Simulation summary

Calculations on Sc4Bi2SbTe (space group P2/m, monoclinic) with r2SCAN+rVV10 yield a colour CIELAB (L*) of 71, a colour CIELAB (a*) of 0.00, a colour CIELAB (b*) of -2 and a colour CIELAB (C*) of 2.
Calculations on SrRuZn2Ga (space group P4/mmm) with r²SCAN yield a colour CIELAB (L*) of 66, a colour CIELAB (a*) of -5, a colour CIELAB (b*) of -5 and a colour CIELAB (C*) of 7.
Calculations on La4PdPtI2 (space group P2/m, monoclinic) with r2SCAN+rVV10 yield a colour CIELAB (L*) of 64, a colour CIELAB (a*) of 4, a colour CIELAB (b*) of 4 and a colour CIELAB (C*) of 6.
With r²SCAN, we obtain for La6CuAu5 (space group Immm, orthorhombic) a colour CIELAB (L*) of 84, a colour CIELAB (a*) of -10, a colour CIELAB (b*) of 18 and a colour CIELAB (C*) of 21.
With r²SCAN, we obtain for CaFe2P2 (space group I4/mmm, tetragonal) a colour CIELAB (L*) of 77, a colour CIELAB (a*) of -3, a colour CIELAB (b*) of 9 and a colour CIELAB (C*) of 9.
Calculations on PdRhTe (space group Pnma, orthorhombic) with r²SCAN yield a colour CIELAB (L*) of 80, a colour CIELAB (a*) of -1, a colour CIELAB (b*) of 5 and a colour CIELAB (C*) of 5.
Calculations on Ca2MgPt2In3 (space group Cm, monoclinic) with r²SCAN yield a colour CIELAB (L*) of 75, a colour CIELAB (a*) of 4, a colour CIELAB (b*) of -3 and a colour CIELAB (C*) of 5.
Calculations on La3GeTe2 (space group Immm) with r2SCAN+rVV10 yield a colour CIELAB (L*) of 63, a colour CIELAB (a*) of -2, a colour CIELAB (b*) of 0.00 and a colour CIELAB (C*) of 2.
With r²SCAN, we obtain for LaAu2Ge3 (space group I4/mmm, tetragonal) a colour CIELAB (L*) of 80, a colour CIELAB (a*) of -3, a colour CIELAB (b*) of -1 and a colour CIELAB (C*) of 4.
With r²SCAN, we obtain for KPdSn (space group C2/m, monoclinic) a colour CIELAB (L*) of 77, a colour CIELAB (a*) of 0.00, a colour CIELAB (b*) of 4 and a colour CIELAB (C*) of 4.
Calculations on Y5PtGa2 (space group Pbam, orthorhombic) with r²SCAN yield a colour CIELAB (L*) of 78, a colour CIELAB (a*) of 0.00, a colour CIELAB (b*) of 7 and a colour CIELAB (C*) of 7.
With r²SCAN, we obtain for RhPtIn2 (space group P4/mmm, tetragonal) a colour CIELAB (L*) of 72, a colour CIELAB (a*) of 0.00, a colour CIELAB (b*) of -5 and a colour CIELAB (C*) of 5.
Calculations on MgSn (space group Amm2, orthorhombic) with r²SCAN yield a colour CIELAB (L*) of 91, a colour CIELAB (a*) of 2, a colour CIELAB (b*) of 3 and a colour CIELAB (C*) of 4.
Calculations on Zr4Pt2N (space group Fd-3m) with r²SCAN yield a colour CIELAB (L*) of 73, a colour CIELAB (a*) of 4, a colour CIELAB (b*) of 3 and a colour CIELAB (C*) of 5.
With r²SCAN, we obtain for CaMgGa (space group P-62m, hexagonal) a colour CIELAB (L*) of 82, a colour CIELAB (a*) of 3, a colour CIELAB (b*) of 0.00 and a colour CIELAB (C*) of 3.
Calculations on Y2CoAgC (space group P4/mmm, tetragonal) with r²SCAN yield a colour CIELAB (L*) of 72, a colour CIELAB (a*) of 0.00, a colour CIELAB (b*) of -4 and a colour CIELAB (C*) of 4.